Computed values

- CsNaPbF6 in P312, #149: SevenNet-l3i5 (machine-learned potential) C44 8.88 GPa, polycrystalline Poisson's ratio ν (Hill average) 0.286, aggregate compressional wave velocity VP 2.592 km/s, shear sound speed (polycrystalline) 1.419 km/s, Debye temperature from elastic constants 166.9 K
- ordered Al0.5Ga0.5 in P-6m2, #187: DFT-r2SCAN mass density 4.824 g/cm3, ⟨dNN⟩ 2.842 angstrom, unit-cell parameter a 2.842 angstrom, c lattice constant 4.759 angstrom, Al-site bond length averaged over the 12 nearest neighbours 2.866 angstrom
- Ge6SSeTe4 in P3m1, #156, (0001) biaxial strain, ε = -1%: rMS-RPBEl calculated band gap Eg 0.29 eV
- Na2OsZnC6N6 in Fm-3m, #225: MS2 formation energy 0.09 eV/atom
- In5B2AsSb6 in R3m, #160: PET-OMAD-S (machine-learned potential) volume 28.5 Å3/atom
- BaCaGeBi in Pmmm: DFT-HSE06 volume 31.6 Å3/atom
- CsKPdGe2 in P-6m2, #187, (10-10) biaxial strain, ε = +1%: DFT-r2SCAN energy relative to the unstrained structure 2.066 meV atom⁻¹, mean biaxial stress (tension positive) 0.762 GPa
- W2S5O in C2/m, #12: DFT-HSE06 (remark: doubtful: it relaxed to a cell whose proportions differ from the given one's by over 8%) highest Gamma-point phonon wavenumber of the calculated cell 706.6 cm-1, enthalpy of mixing ΔH_mix from the P4/nmm end members WO3 and WS3 15.43 meV atom⁻¹
- BSiPN4 in R3: TM effective mass of electrons 1.59 m0
- TaNb2TiC4 in P3m1: DFT-PBEsol (remark: doubtful) electronic density of states near the Fermi level (within about 0.2 eV) 0.460 states/eV per atom
- TiHf2S4Se2 in P-3m1, #164: vdW-DF-cx (remark: doubtful: the gap is so narrow that the bands may be inverted) effective mass of electrons 1.03 m0
- Hf5S3Se5Te2 in P3m1, +4.5% biaxial strain in the (0001) plane, other dimensions held: DFT (LDA) calculated band gap Eg 0.00 eV
- ordered NaBr0.5I0.5 in R-3m, #166: DFT-PBEsol volume 29.4 Å3/atom
- SrMg2In in F-43m, #216: rSCAN (remark: doubtful) electronic density of states near the Fermi level (within about 0.2 eV) 0.384 states/eV per atom, average electron speed at the Fermi level 7.620 10⁵ m/s
- rock salt cadmium selenide, (001) biaxial strain, ε = +2%: MN15-L calculated direct gap Eg,dir 1.804 eV; vs measured: unstrained CdSe (P63mc): band gap 1.74 eV (300 K)
- GeSi2 in I41/amd, #141, +2% strain applied along the [100] axis: DFT-r2SCAN volume 21.1 Å3/atom
- BaCoPtP2 in I-4m2, #119, at the lattice parameters of BaCoNiP2: DFT-r2SCAN lowest zone-center optical phonon frequency (negative if imaginary) 91.76 cm-1
- AlZn3 in R-3m, #166, (0001) biaxial strain, ε = +3%: r²SCAN-L electronic density of states near the Fermi level (within about 0.2 eV) 0.282 states/eV per atom
- Rb2LiInF6 in Fm-3m, #225: DFT-PBEsol (remark: without LO-TO splitting) ω_max(Γ) 484 cm-1
- Zn3Sb6Se2S in Cm, #8: B3LYP (remark: doubtful: it includes the strain energy of another functional's geometry) enthalpy of mixing ΔH_mix from the R3m end members ZnSb2Se and ZnSb2S -0.957 meV atom⁻¹
- LaHBr2 in R3m, #160: optB88-vdW (remark: without LO-TO splitting) ω_max(Γ) 1021 cm-1
- ordered BeZn0.5Hg0.5S2 in P-42m, #111, (001) biaxial strain, ε = -0.5%: DFT-r2SCAN lowest zone-center optical phonon frequency (negative if imaginary) 68.08 cm-1, direction-averaged optical dielectric constant 5.918, isotropically averaged refractive index n(λ → ∞) 2.433, birefringence Δn (ne − no) 0.075
- AgCdPO4 in I-4, on the lattice of NaCdPO4: WC calculated direct gap Eg,dir 1.696 eV
- YSc2AlN4 in R-3m, #166, +1.6% (10-10) biaxial strain, out-of-plane dimension fixed: DFT-PBEsol energy relative to the unstrained structure 8.705 meV atom⁻¹, mean biaxial stress (tension positive) 7.495 GPa
- Cs2K2OI2 in I4/mmm, #139: SCAN effective mass of electrons 0.36 m0
- BaZn2SiSn in I4mm, #107: r²SCAN+SOC formation energy -0.37 eV/atom
- ZrNiSi in Pnma, #62, at the lattice parameters of ZrPtSi: DFT-r2SCAN electronic density of states near the Fermi level (within about 0.4 eV) 0.470 states/eV per atom
- LiH4WNS4 in I-4: r²SCAN+rVV10 formation energy -0.66 eV/atom
- BeGeN2 in I-42d, #122: AM05 volume 9.3 Å3/atom
- NaAsTe2 in R-3m: vdW-DF-cx volume 29.1 Å3/atom
- Ba4MgTe5 in I4/mmm: PET-OMat-S (machine-learned potential) Voigt–Reuss–Hill shear modulus 18.34 GPa, Hill-averaged Young's modulus 45.16 GPa, C11 52.71 GPa, C12 20.50 GPa, C13 9.75 GPa, C33 66.76 GPa
- Nb2NiAl3 in R-3m, #166: PET-OMat-S (machine-learned potential) volume 15.0 Å3/atom